compound	symmetry	system	theory	remark	result
alpha-NbO2	-	hydrogen interstitial, under the most favourable growth conditions for the dopant, Δμ_H = -0.71 eV relative to the elemental phase	r²SCAN with HSE06 band edges	a lower state may be missing; not checked against measurements	formation energy in the +1 charge state with the Fermi level at the valence band maximum 0.48 eV; formation energy (EF = Eg/2) 1.23 eV
ordered Mg0.125Zn0.875Se	F-43m, #216	hydrogen interstitial, ordered alloy, under the most favorable growth conditions for the defect, Δμ_H = -0.71 eV relative to the elemental phase	r²SCAN with HSE06 band edges	a lower state may be missing; not checked against measurements	formation energy in the +1 charge state with the Fermi level at the valence band maximum 0.70 eV; formation energy in the -1 charge state with the Fermi level at the valence band maximum 3.99 eV; formation energy (EF = Eg/2) 1.94 eV
CaF2	Fm-3m	Se on F's site, in the growth that favours it most, with chemical potentials relative to the elements of 0 eV for Se and -4.05 eV for F	r²SCAN with HSE06 band edges	not checked against measurements	formation energy in the +2 charge state with the Fermi level at the valence band maximum -2.75 eV; formation energy in the +1 charge state with the Fermi level at the valence band maximum 0.20 eV; formation energy in the 0 charge state with the Fermi level at the valence band maximum 4.24 eV; formation energy in the -1 charge state with the Fermi level at the valence band maximum 9.35 eV; formation energy (EF = Eg/2) 4.24 eV
ordered In0.25Al0.75P	P-43m, #215	gadolinium replacing indium, atomically ordered alloy, growth limit most favourable to defect formation, gadolinium and indium chemical potentials of -2.93 and 0 eV, respectively, measured from the elements	r²SCAN with HSE06 band edges	the guest's 4f shell is frozen; not checked against measurements	formation energy in the 0 charge state with the Fermi level at the valence band maximum 2.21 eV; formation energy (EF = Eg/2) 2.21 eV
rutile TiO2	-	molybdenum interstitial, μi = μi(pure element) for every species	HSE06	a lower state may be missing; a hybrid suits this metal reservoir poorly; not checked against measurements	formation energy in the +3 charge state with the Fermi level at the valence band maximum -6.46 eV; formation energy in the +2 charge state with the Fermi level at the valence band maximum -3.67 eV; formation energy in the +1 charge state with the Fermi level at the valence band maximum -0.69 eV; formation energy in the 0 charge state with the Fermi level at the valence band maximum 2.38 eV
rutile GeO2	P42/mnm	P on O's site, with chemical potentials relative to the elements of 0 eV for P and 0 eV for O	r²SCAN with HSE06 band edges	an unsure finite-size correction; not checked against measurements	formation energy in the +7 charge state with the Fermi level at the valence band maximum -5.26 eV; formation energy in the +6 charge state with the Fermi level at the valence band maximum -3.81 eV; formation energy (EF = Eg/2) 5.69 eV
ordered AlSb0.125As0.875	F-43m, #216	selenium replacing antimony, atomically ordered alloy, growth limit most favourable to defect formation, selenium and antimony chemical potentials of -1.68 and -0.54 eV, respectively, measured from the elements	r²SCAN with HSE06 band edges	not checked against measurements	formation energy in the +1 charge state with the Fermi level at the valence band maximum -1.18 eV; formation energy in the -1 charge state with the Fermi level at the valence band maximum 2.64 eV; formation energy (EF = Eg/2) -0.35 eV
trigonal YOF	-	gold interstitial, under the most favourable growth conditions for the dopant, Δμ_Au = 0 eV relative to the elemental phase	r²SCAN with HSE06 band edges	a lower state may be missing; not checked against measurements	formation energy in the +2 charge state with the Fermi level at the valence band maximum 1.11 eV; formation energy in the +1 charge state with the Fermi level at the valence band maximum 2.12 eV; formation energy in the 0 charge state with the Fermi level at the valence band maximum 6.70 eV; formation energy (EF = Eg/2) 5.44 eV
cubic Sc2O3	Ia-3	Ir on Sc's site, on the 8a site with 6 O neighbours at a mean 2.12 Å, in the growth that favours it most, with chemical potentials relative to the elements of 0 eV for Ir and -7.52 eV for Sc	r²SCAN with HSE06 band edges	not checked against measurements	formation energy in the -3 charge state with the Fermi level at the valence band maximum 15.07 eV; formation energy (EF = Eg/2) 0.88 eV
ordered Ga0.5Al0.5Sb	P-4m2, #115	zinc interstitial, ordered alloy, under the most favorable growth conditions for the defect, Δμ_Zn = 0 eV relative to the elemental phase	r²SCAN+rVV10 with HSE06 band edges	a lower state may be missing; not checked against measurements	formation energy in the +2 charge state with the Fermi level at the valence band maximum 1.19 eV; formation energy in the 0 charge state with the Fermi level at the valence band maximum 1.75 eV
galena (PbS)	Fm-3m	Ga on Pb's site, in the growth that favours it most, with chemical potentials relative to the elements of -0.21 eV for Ga and 0 eV for Pb	r²SCAN+rVV10 with HSE06 band edges	not checked against measurements	formation energy in the +1 charge state with the Fermi level at the valence band maximum 0.30 eV; formation energy in the -1 charge state with the Fermi level at the valence band maximum 1.63 eV; formation energy (EF = Eg/2) 0.71 eV
orthorhombic Sb2Se3	Pnma, #62	silicon interstitial, under the most favourable growth conditions for the dopant, Δμ_Si = -0.54 eV relative to the elemental phase	r²SCAN+rVV10 with HSE06 band edges	a lower state may be missing; not checked against measurements	formation energy in the +4 charge state with the Fermi level at the valence band maximum -1.68 eV; formation energy in the +3 charge state with the Fermi level at the valence band maximum -0.98 eV; formation energy in the +2 charge state with the Fermi level at the valence band maximum -0.81 eV; formation energy in the 0 charge state with the Fermi level at the valence band maximum 1.84 eV; formation energy (EF = Eg/2) 0.61 eV
ordered Ga0.25Al0.75P	P-43m, #215	zinc interstitial, ordered alloy, under the most favorable growth conditions for the defect, Δμ_Zn = 0 eV relative to the elemental phase	r²SCAN with HSE06 band edges	a lower state may be missing; not checked against measurements	formation energy in the +2 charge state with the Fermi level at the valence band maximum -0.25 eV; formation energy in the +1 charge state with the Fermi level at the valence band maximum 1.21 eV; formation energy (EF = Eg/2) 2.05 eV
ordered GeSe0.25S0.75	P-1, #2	cadmium replacing germanium, an ordered alloy, on the 2i site with 3 S neighbours at a mean 2.44 Å, with chemical potentials relative to the elements of 0 eV for Cd and 0 eV for Ge	r²SCAN+rVV10 with HSE06 band edges	not checked against measurements	formation energy in the 0 charge state with the Fermi level at the valence band maximum -0.45 eV; formation energy (EF = Eg/2) -0.45 eV
ordered Hf0.5Zr0.5O2	Cmmm, #65	manganese replacing zirconium, μi = μi(pure element) for every species	HSE06	a hybrid suits this metal reservoir poorly; not checked against measurements	formation energy in the -1 charge state with the Fermi level at the valence band maximum 8.03 eV; formation energy in the -2 charge state with the Fermi level at the valence band maximum 10.73 eV
BiSbTe3	P2/m, #10	nickel interstitial, ordered alloy, under the most favorable growth conditions for the defect, Δμ_Ni = -0.5 eV relative to the elemental phase	r²SCAN+rVV10 with HSE06 band edges	an unsure finite-size correction; a lower state may be missing; not checked against measurements	formation energy in the +2 charge state with the Fermi level at the valence band maximum 1.03 eV; formation energy in the +1 charge state with the Fermi level at the valence band maximum 1.40 eV; formation energy in the 0 charge state with the Fermi level at the valence band maximum 1.26 eV; formation energy (EF = Eg/2) 1.26 eV